Within r²SCAN, Bi2AsSe (R-3m) is found to have a volume per atom of 27.6 Å³ per atom. orthorhombic Mo2C was studied in AM05, where its DOS within ~0.4 eV of EF equals 0.575 states/eV per atom.